Simulation summary

RPBE//r²SCAN+rVV10 predicts that the reaction O-TiCl3* + H2O → O-TiCl2(OH)* + HCl (co-reactant's ligand exchange; following O-H* + TiCl4 → O-TiCl3* + HCl; the grafted Ti is bonded to one O and two OH of the surface) on hydroxylated α-phase Al2O3(0001) at 15.3 bridging OH per nm² (1.37 nm² cell) (remark: not checked against measurements) has a ΔE_ads of the pre-reaction complex (negative when bound) of -0.34 eV, a reaction energy after byproduct desorption, relative to the separated reactants of 0.15 eV, a reaction energy ΔE from non-interacting reactants to adsorbed products, desorption not included of -0.05 eV and an E_des of the gas-phase product of 0.20 eV.

HSE06-D3(BJ)//r²SCAN+rVV10 predicts that the etch step (*O)3SiF + CH3F(g) → (*O)2SiF2 + *OCH3 (CH3F breaking the Si-O back bond) on a-SiO2 surface at a coverage of 4.1 F nm⁻² (at the Si that starts bonded to F at 1.56, O at 1.61, O at 1.62 and O at 1.64 Å, whose 1.61 Å bond breaks, 1.45 nm² cell) (remark: not checked against measurements; one patch of a glass that a learned potential made; one site of one small amorphous model; the surface is metastable, as it has a lower form) has a ΔE_ads prior to reaction (< 0 when bound) of -0.31 eV and a reaction energy at the most favourable site found (product relative to separated reactants) of -1.36 eV.

r²SCAN+rVV10 predicts that the etch step H(g) → H (on the site's neighbour Si), with the surface's Si-Si parted (the first reaction of H• near the Ge-Si back bond of (*Ge)(*Si)(*SiCl)GeCl) on Si0.5Ge0.5(100)-(2×1), with one Cl on each dimer atom (near the site: one Si that starts bonded to Si at 2.35, Si at 2.37, Si at 2.38 and Ge at 2.41 Å, 1.22 nm² cell) (remark: not checked against measurements; one random arrangement of the alloy) has a ΔE_ads prior to reaction (< 0 when bound) of -0.07 eV and an energy change on forming the product from the separated reactants of -1.04 eV.

rev-vdW-DF2//r²SCAN+rVV10 predicts that the ligand transfer O* + SiF4 → O-SiF3* + F*, which hands F to a top Y atom (originally bonded to 5 O) on bare bixbyite Y2O3(111) (1.94 nm² cell) (remark: not checked against measurements) has a ΔE_ads before reaction (negative if bound) of -2.11 eV.

HSE06-D3(BJ)//r²SCAN+rVV10 predicts that the ligand transfer F* + AlCl(CH3)2 → Cl* + AlF(CH3)2, which hands Cl to a top Zr atom (originally bonded to 6 F) on amorphous ZrF4 (1.39 nm² cell) (remark: not checked against measurements; one site of one small amorphous model) has a ΔE_ads before reaction (negative if bound) of -1.54 eV, a reaction energy ΔE = E(separated products) − E(separated reactants) of 0.04 eV, a final-state energy before desorption, relative to the separated reactants of -1.41 eV and a desorption energy of the volatile product of 1.44 eV.

r²SCAN+rVV10 gives the reaction PH3(g) + Cl* → PH2* + HCl(g) (exchange with a surface group; the two bonds swap partners) at a surface Si atom on Cl-covered Si(111) (1.15 nm² cell) (remark: not checked against measurements) a ΔE_ads of the pre-reaction complex (negative when bound) of -0.14 eV and a reaction energy after byproduct desorption, relative to the separated reactants of 0.48 eV.

rev-vdW-DF2//r²SCAN+rVV10 predicts that the etch step CF3I(g) → CF3 (near the surface, with no covalent bond to it) + I (on 2 Ni) (CF3I breaking its C-I bond) on pristine NiO(100) surface (1.38 nm² cell) (remark: not checked against measurements; no Hubbard U) has a ΔE_ads before reaction (negative if bound) of -0.53 eV.

RPBE//r²SCAN+rVV10 predicts that the etch step (*N)2GeF2 + HF(g) → (*N)GeF3···*NH (HF adding across the Ge-N back bond; once the site has reacted with 1 HF; Ge in place of the reacting Si atom; the site also has a dative bond to *NH2) on β-Si3N4(0001) with 6.0 NH2 and 6.0 NH per nm² (1.50 nm² cell) (remark: not checked against measurements) has a ΔE_ads before reaction (negative if bound) of -0.59 eV, an energy of the product relative to the separated reactants of 0.10 eV and a reaction energy relative to the separated reactants, at the most favorable site found of -0.15 eV.

r²SCAN+rVV10 predicts that the reaction O-H* + InCl3 → O-InCl2* + HCl (first ligand exchange) on monoclinic HfO2(-111) bearing 2.3 terminal OH and 2.3 bridging OH per nm² (hydroxylated) (1.31 nm² cell) (remark: not checked against measurements) has a ΔE_ads of the pre-reaction complex (negative when bound) of -2.92 eV, a reaction energy after byproduct desorption, relative to the separated reactants of -0.69 eV, an overall reaction energy at the most favourable site found (isolated reactants → isolated products) of -0.99 eV, a reaction energy ΔE from non-interacting reactants to adsorbed products, desorption not included of -1.09 eV and an E_des of the gas-phase product of 0.40 eV.

RPBE//r²SCAN+rVV10 predicts that the reaction O-H* + TiCl4 → O-TiCl3* + HCl (first ligand exchange) on hydroxylated monoclinic ZrO2(-111), with 2.3 terminal OH, 2.3 bridging OH and 2.3 H2O per nm² (1.33 nm² cell) (remark: not checked against measurements; includes a rearrangement of the surface; other bonds change too) has a ΔE_ads of the pre-reaction complex (negative when bound) of 0.14 eV.

HSE06-D3(BJ)//r²SCAN+rVV10 predicts that the etch step *GaBr + HBr(g) → *GaBr-Br + H (on 1 P), where Br is shared with Ga (HBr splitting its H-Br bond; once the site has reacted with 1 HBr) on bare GaP(110) (1.25 nm² cell) (remark: not checked against measurements) has a ΔE_ads before reaction (negative if bound) of -0.85 eV.

rev-vdW-DF2//r²SCAN+rVV10 predicts that the reaction SiH2Cl2(g) + H* → SiH2Cl* + HCl(g) (exchange with a surface group; the molecule's Si atom gives one of its own H atoms to the leaving group, and takes the surface's) at a surface Si atom on H-covered 4H-SiC(11-20) (1.07 nm² cell) (remark: not checked against measurements) has a ΔE_ads of the pre-reaction complex (negative when bound) of -0.32 eV, a reaction energy after byproduct desorption, relative to the separated reactants of 0.82 eV, a reaction energy ΔE from non-interacting reactants to adsorbed products, desorption not included of 0.55 eV and an E_des of the gas-phase product of 0.27 eV.

HSE06-D3(BJ)//r²SCAN+rVV10 gives the reaction Ti(NMe2)4 → Ti(NMe2)3* + NMe2* (dissociative adsorption) on adsorbate-free Ge(100) reconstructed p(2×2) with buckled dimers (1.28 nm² cell) (remark: not checked against measurements; a more strongly bound state lies off this path) an adsorption energy of the reactant before it reacts (negative values mean binding) of -1.88 eV.

r²SCAN+rVV10 gives the etch step HF(g) → F (on 1 Ta) + H (on 1 C) (HF breaking its H-F bond) on pristine TaC(100) surface (1.29 nm² cell) (remark: not checked against measurements) a ΔE_ads before reaction (negative if bound) of -0.55 eV and an energy of the product relative to the separated reactants of -1.42 eV.

HSE06-D3(BJ)//r²SCAN+rVV10 gives the reaction Ga(CH3)3(g) → Ga(CH3)2* + CH3* (dissociative adsorption; Ga(CH3)2 goes to the As atom and CH3 to the Ga atom) at two bonded surface atoms (bare Ga and bare As) on clean GaAs(111)A-2×2 (1.66 nm² cell) (remark: not checked against measurements) an adsorption energy of the reactant before it reacts (negative values mean binding) of -0.81 eV and an E(product) − E(separated reactants) of -1.41 eV.

HSE06-D3(BJ)//r²SCAN+rVV10 predicts that the etch step *TiCl + HF(g) → *TiCl-F + H (on 1 O) (HF splitting its H-F bond) on chlorinated rutile TiO2(110) surface with 2.6 terminal and 2.6 bridging Cl atoms per nm² (1.15 nm² cell) (remark: not checked against measurements; includes the strain of a crowded layer; sensitive to the slab's thickness) has a ΔE_ads before reaction (negative if bound) of -0.86 eV.